Calculations on Y on Zr's site next to Y on Zr's site in monoclinic ZrO2 [P21/c] (charge 0) with r2SCAN yield a Bader effective charge of an individual Zr atom at a distance of 4.5 Å from the defect center of 2.66 e, a Bader effective charge of an individual Zr atom at a distance of 4.6 Å from the defect center of 2.66 e and a Bader effective charge of an individual O atom at a distance of 5.7 Å from the defect center of -1.31 e.